First-principles data

crystal & case & method & remark & change in work function on coating (the step in the vacuum level, with no band bending) [eV] \\
\hline
clean monoclinic ZrO$_{2}$($\bar{1}$11) & ordered monolayer of the amine C4H11N (R-NH2 → RNH2*, R = butyl), 4.51 molecules per nm², 2 per cell & BEEF-vdW on rev-vdW-DF2 geometries & this kind of calculation missed its lab check; such changes were mostly too negative & -2.47 \\